Simulation summary

ordered CdSe0.8Te0.2 [Immm] | PET-OMat-S (machine-learned potential) | formation energy from the elements: -0.43 eV/atom
Ba2SrRuSe6 [I4/m] | MACE-MPA-0 (machine-learned potential) | formation energy from the elements: -1.16 eV/atom
Ge2In2S5 [P-3m1] | rev-vdW-DF2 | formation energy from the elements: -0.52 eV/atom
Cr13Sn3 [Pm-3m] | GGA-PBEsol (remark: doubtful) | formation energy from the elements: 0.21 eV/atom
Hf4TaSe8Te2 [P3m1] | r2SCAN+rVV10 | formation energy from the elements: -1.28 eV/atom
V3MoC4 [I4/mmm] | r²SCAN | formation energy from the elements: -0.42 eV/atom
Ni4Ag5Cu [P4/mmm] | HSE (remark: doubtful: it includes the strain energy of another functional's geometry) | formation energy from the elements: 0.18 eV/atom
NiCu6Ge [P-6m2] | MS1 | formation energy from the elements: -0.01 eV/atom
MnPt4Zn3 [Pmmm] | GGA-PBEsol | formation energy from the elements: -0.50 eV/atom
LaNbCo4 [F-43m] | HSE (remark: doubtful: it includes the strain energy of another functional's geometry) | formation energy from the elements: 0.68 eV/atom
NaScSSe [R3m] | RPA@r2SCAN (remark: doubtful: it includes the strain energy of another functional's geometry) | formation energy from the elements: -1.96 eV/atom
Sc2Ti2BiSb [I4mm] | GGA-PBEsol | formation energy from the elements: -0.61 eV/atom
Sb3S4 [R-3m] | PET-OMAD-S (machine-learned potential) (remark: doubtful: it includes the strain energy of another functional's geometry) | formation energy from the elements: -0.16 eV/atom
SmIn2O4Cl [P4/mmm] | GGA-PBEsol | formation energy from the elements: -1.79 eV/atom
Mg3BN3 (magnesium boron nitride) [P4/mmm] | PET-OMat-S (machine-learned potential) | formation energy from the elements: -0.87 eV/atom
Ag2CuS2 [P21/c] | PET-OMAD-S (machine-learned potential) | formation energy from the elements: -0.08 eV/atom
Pb2HfNbSe6 [P4/mmm] | SOGGA (remark: doubtful: it includes the strain energy of another functional's geometry) | formation energy from the elements: -0.46 eV/atom
Ta2V2CrRh [P-1] | r2SCAN+rVV10 | formation energy from the elements: -0.13 eV/atom
Cr3Mg4Al4 [Cm] | PET-OMat-S (machine-learned potential) | formation energy from the elements: 0.15 eV/atom
V2MoGe6 [C222] | HSE | formation energy from the elements: -0.16 eV/atom
W7O6F30 [R-3] | r2SCAN+rVV10 | formation energy from the elements: -2.79 eV/atom
hexagonal Laves phase Mn2Co3Ge [P63/mmc] | HSE | formation energy from the elements: -0.27 eV/atom
MgMnCl6 [P312] | HSE (remark: doubtful: it includes the strain energy of another functional's geometry) | formation energy from the elements: -1.13 eV/atom
Rh4Cu2In2BC [I4/mmm] | WC (remark: doubtful: it includes the strain energy of another functional's geometry) | formation energy from the elements: -0.13 eV/atom